- Ir(111) surface with a quarter monolayer of fcc-hollow O ((2×2) ordered) after taking up 7.9 F per nm², 1.02 nm² cell: r2SCAN+rVV10 (remark: a rebuilt layer, which a real surface needn't reach; from a provisional projection) mean ICOHP of the intact back bonds to Ir before the modification (surface Ir bonded to 1 F of the added atoms) -1.44 eV, mean ICOHP of the intact back bonds to Ir after the modification (surface Ir bonded to 1 F of the added atoms) -1.46 eV